Simulation summary

gas-phase reaction BCl2(NHEt) → BCl2 + NHEt by r2SCAN-D4//PBE0-D3(BJ) (remark: not checked against measurements) -> bond dissociation enthalpy at 298 K 510.1 kJ/mol
gas-phase reaction HfCp2Br2 → HfCp2Br + Br by ωB97M-V//PBE0-D3(BJ) (remark: not checked against measurements) -> bond dissociation enthalpy at 298 K 374.8 kJ/mol, Gibbs free energy of reaction at 298 K and 1 bar 332 kJ/mol, Gibbs free energy of reaction at 500 K and 1 bar 302 kJ/mol, Gibbs free energy of reaction at 700 K and 1 bar 273 kJ/mol
gas-phase reaction Ga(GeH3)Cl2 → GaCl2 + GeH3 by PBE0-D3(BJ) (remark: not checked against measurements) -> bond dissociation enthalpy at 298 K 269.5 kJ/mol, molar reaction entropy Δ_rS_m at 298 K and 1 bar 148 J/(mol K)
gas-phase reaction Mg(acac)2(PMe3) → Mg(acac)2 + PMe3, acac: acetylacetonato by r2SCAN-D4//PBE0-D3(BJ) (remark: not checked against measurements) -> bond dissociation enthalpy at 298 K 39.2 kJ/mol
gas-phase reaction AlCl2(O2CH) → AlCl2 + O2CH by r2SCAN-D4//PBE0-D3(BJ) (remark: not checked against measurements) -> bond dissociation enthalpy at 298 K 521.7 kJ/mol
gas-phase reaction Hf(MeCp)Cl3 → Hf(MeCp)Cl2 + Cl by r2SCAN-D4//PBE0-D3(BJ) (remark: not checked against measurements) -> bond dissociation enthalpy at 298 K 487.9 kJ/mol
gas-phase reaction InMe2(SiH3) → InMe(SiH3) + Me by ωB97M(2)//PBE0-D3(BJ) (remark: not checked against measurements) -> bond dissociation enthalpy at 298 K 266.6 kJ/mol
the gas-phase reaction PH2F → PH2 + F by r2SCAN-D4//PBE0-D3(BJ) -> bond dissociation enthalpy at 298 K 449.7 kJ/mol
the gas-phase reaction GeMe3(dmae) → GeMe3 + dmae, dmae: 2-dimethylaminoethoxo by ωB97M-V//PBE0-D3(BJ) (remark: not checked against measurements) -> bond dissociation enthalpy at 298 K 388.8 kJ/mol, Gibbs free energy of reaction at 298 K and 1 bar 330 kJ/mol, Gibbs free energy of reaction at 500 K and 1 bar 288 kJ/mol, Gibbs free energy of reaction at 700 K and 1 bar 247 kJ/mol
the gas-phase reaction Pb(NMe2)2 → Pb(NMe2) + NMe2 by r2SCAN-D4//PBE0-D3(BJ) (remark: not checked against measurements) -> bond dissociation enthalpy at 298 K 174.4 kJ/mol
the gas-phase reaction GaCl3(SMe2) → GaCl3 + Me2S by ωB97M(2)//PBE0-D3(BJ) (remark: this method missed its lab check) -> bond dissociation enthalpy at 298 K 111.7 kJ/mol
gas-phase reaction Ba(hfac)2 → Ba(hfac) + hfac, hfac: hexafluoroacetylacetonato by PBE0-D3(BJ) (remark: not checked against measurements) -> bond dissociation enthalpy at 298 K 459.1 kJ/mol, molar reaction entropy Δ_rS_m at 298 K and 1 bar 194 J/(mol K)
the gas-phase reaction PH2(NEt2) → PH2 + NEt2 by r2SCAN-D4//PBE0-D3(BJ) (remark: not checked against measurements) -> bond dissociation enthalpy at 298 K 239.8 kJ/mol
gas-phase reaction AuMe3(SMe2) → AuMe3 + Me2S by PBE0-D3(BJ) (remark: this method missed its lab check) -> bond dissociation enthalpy at 298 K 120.7 kJ/mol, molar reaction entropy Δ_rS_m at 298 K and 1 bar 176 J/(mol K)
the gas-phase reaction TiCl(OMe)3 → Ti(OMe)3 + Cl by ωB97M-V//PBE0-D3(BJ) -> bond dissociation enthalpy at 298 K 406.3 kJ/mol, Gibbs free energy of reaction at 298 K and 1 bar 355 kJ/mol, Gibbs free energy of reaction at 500 K and 1 bar 319 kJ/mol, Gibbs free energy of reaction at 700 K and 1 bar 283 kJ/mol
gas-phase reaction Ge(C5Me5)2 → Ge(C5Me5) + C5Me5 by PBE0-D3(BJ) (remark: not checked against measurements) -> bond dissociation enthalpy at 298 K 237.5 kJ/mol, molar reaction entropy Δ_rS_m at 298 K and 1 bar 221 J/(mol K)
gas-phase reaction TeMe2 → TeMe + Me by r2SCAN-D4//PBE0-D3(BJ) (remark: spin-orbit coupling is treated only roughly) -> bond dissociation enthalpy at 298 K 200.7 kJ/mol
gas-phase reaction Sn(tBu)Cl3 → SnCl3 + tBu by r2SCAN-D4//PBE0-D3(BJ) -> bond dissociation enthalpy at 298 K 223.1 kJ/mol
gas-phase reaction ZrCl(NH2)3 → Zr(NH2)3 + Cl by CCSD(T)//PBE0-D3(BJ) (remark: not checked against measurements) -> bond dissociation enthalpy at 298 K 503.1 kJ/mol
gas-phase reaction BiF2 → BiF + F by CCSD(T)//PBE0-D3(BJ) (remark: not checked against measurements; spin-orbit coupling is treated only roughly) -> bond dissociation enthalpy at 298 K 355.5 kJ/mol
gas-phase reaction NiCp2 → NiCp + Cp by ωB97M-V//PBE0-D3(BJ) (remark: not checked against measurements; unsure, as CCSD(T) disagrees) -> bond dissociation enthalpy at 298 K 333.9 kJ/mol, Gibbs free energy of reaction at 298 K and 1 bar 273 kJ/mol, Gibbs free energy of reaction at 500 K and 1 bar 232 kJ/mol, Gibbs free energy of reaction at 700 K and 1 bar 191 kJ/mol
gas-phase reaction Hf(CH2SiMe3)(NMe2)3 → Hf(NMe2)3 + CH2SiMe3 by ωB97M-V//PBE0-D3(BJ) (remark: not checked against measurements) -> bond dissociation enthalpy at 298 K 354.6 kJ/mol, Gibbs free energy of reaction at 298 K and 1 bar 293 kJ/mol, Gibbs free energy of reaction at 500 K and 1 bar 249 kJ/mol, Gibbs free energy of reaction at 700 K and 1 bar 205 kJ/mol
gas-phase reaction V(OiPr)4 → V(OiPr)3 + OiPr by PBE0-D3(BJ) (remark: not checked against measurements) -> bond dissociation enthalpy at 298 K 339.1 kJ/mol, molar reaction entropy Δ_rS_m at 298 K and 1 bar 220 J/(mol K)
the gas-phase reaction PbI4 → PbI3 + I by PBE0-D3(BJ) -> bond dissociation enthalpy at 298 K 145.8 kJ/mol, molar reaction entropy Δ_rS_m at 298 K and 1 bar 154 J/(mol K)